compound & symmetry & method & D(E) averaged from about 0.2 eV below to about 0.2 eV above EF [states/eV per atom] & spin polarisation near the Fermi level [%] & highest spin moment of any atom [Bohr magnetons] \\
\hline
RbLiIrCl6 & P312 & DFT (LDA) & 0.849 & -50.32 & 0.489 \\